Within DFT (r2SCAN), hexagonal ScNi5 (10-11) (space group P6/mmm) (ScNi2 termination above Ni) is found to have a work function of 4.17 eV.